First-principles data

KRbZrCl4Br2 (I-4) | MS2 (remark: doubtful: it includes the strain energy of another functional's geometry) | excess enthalpy over a mechanical mixture of I4/m Rb$_2$ZrCl$_4$Br$_2$ and I4/m K$_2$ZrCl$_4$Br$_2$: 1.229 meV atom⁻¹